Calculated properties

Compound & Symmetry & System & Method & Remark & Electron effective mass m* [mₑ] & expt. \\
\hline
Ga4Al2P3As3 & P3m1, #156 & under uniaxial strain of -0.5% in the [11-20] direction & DFT (PBEsol) & - & 0.12 & - \\
LaBiFe2O6 & R3, #146 & -4.5% (11-20) biaxial strain, out-of-plane dimension fixed & DFT (PBE) & - & 1.17 & - \\
Mg4HfSiO8 & C2/m, #12 & - & r2SCAN meta-GGA & - & 0.44 & - \\
Mg6CdZnSe8 & C2/m & - & SCAN & - & 0.24 & - \\
Mg3P2 & P-3m1, #164 & - & r²SCAN+D3(BJ) & - & 0.34 & - \\
H4NF & P63mc, #186 & - & r2SCAN meta-GGA & - & 0.63 & - \\
ordered W0.25Mo0.75O3 & Pm, #6 & +1.5% equibiaxial strain in (001) & rev-vdW-DF2 & - & 1.09 & - \\
Ca2PbSnO6 & I4/m, #87 & P = 6 GPa & PBE+D3 & - & 0.25 & - \\
h-BN & - & - & rVV10 & - & 0.55 & - \\
Pb5STe4 & R3m & - & DFT (PBEsol) & - & 0.35 & - \\
TaNbO5 & P2/m, #10 & +1.5% equibiaxial strain in (001) & DFT (PBEsol) & doubtful & 0.44 & - \\
ordered GaAs0.75P0.25 & Cm, #8 & -3% equibiaxial strain in (001) & PBE+D3+SOC & - & 0.15 & GaAs0.75P0.25 (alloy, F-43m): electron mass 0.15 m_e (5.7e+18 carriers per cm³, 300 K, n-type, reflectivity and Faraday rotation) \\
SnZrO3 & P4mm, #99 & - & r2SCAN meta-GGA & - & 0.34 & - \\
Mg2CaHgO4 & R3m, #160 & - & DFT-LDA & - & 0.35 & - \\
Al8Te2Se3S3 & Cm & -2.25% biaxial strain in the (100) plane & vdW-DF-cx & - & 0.47 & - \\
Li3TaO4 & Pmn21, #31 & under uniaxial strain of +1% in the [001] direction & DFT (PBE) & - & 0.69 & - \\
ordered Ge0.5Si0.5O2 & P21, #4 & -3.6% equibiaxial strain in (100) & PBE+D3 & - & 0.57 & - \\
AgCu2I3 & I-4m2, #119 & - & DFT (PBEsol) & - & 0.14 & - \\
ordered In0.6Ga0.4P & I-4m2, #119 & under uniaxial strain of +2.4% in the [100] direction & LAK & - & 0.11 & - \\
YAl3O6 & R3, #146 & lattice parameters set to InAl3O6 values & SCAN & - & 0.49 & - \\
Y2GeSiO7 & Cm, #8 & under uniaxial strain of -1.5% in the [001] direction & r2SCAN meta-GGA & - & 0.49 & - \\
ordered Ga0.5Al0.5N & Pmn21, #31 & - & DFT (PBEsol) & - & 0.24 & - \\
ZrSiC2 & R3m & - & DFT (PBEsol) & - & 0.49 & - \\
AlB5N6 & Amm2 & at 1.5 GPa & rev-vdW-DF2 & - & 0.57 & - \\